DFT results

* Sm3Os4Ge13 in Pm-3n: r²SCAN states at the Fermi level 0.39 per eV per atom
* SrPdAgZn in R3m: r²SCAN states at the Fermi level 0.39 per eV per atom
* Y3CSe2 in Fddd: r²SCAN states at the Fermi level 0.28 per eV per atom
* NiPtRhO6 in P-31c: r2SCAN+U states at the Fermi level 0.35 per eV per atom
* Hf4Nb2In3C3 in C2/c: r²SCAN states at the Fermi level 0.42 per eV per atom
* Y3AgCd3Ga2 in P-62m: r²SCAN states at the Fermi level 0.37 per eV per atom
* Li in Fm-3m: r²SCAN states at the Fermi level 0.47 per eV per atom
* Y4Pd2O in P21/m: r²SCAN states at the Fermi level 0.76 per eV per atom